Calculated properties

r2SCAN+rVV10 gives Ti2CoNiPt4Al4 in No. 8 (remark: doubtful: it includes the strain energy of another functional's geometry) a ΔE_mix vs. Amm2 TiCoPt2Al2 and Amm2 TiNiPt2Al2 of 0.065 meV atom⁻¹.